Task: estimate the optB88-vdW result for CaTl2I4 (100) in C2/m (19.6 Å thick) (remark: doubtful: the cells may differ in a second way, such as a distortion that only some of them made, so their differences needn't come from the stated change).
Answer: electron affinity 3.15 eV

Q: What does HISS give for MgZn5O6 (100) in C2/m (12.8 Å thick)?
A: The electron affinity is 2.70 eV.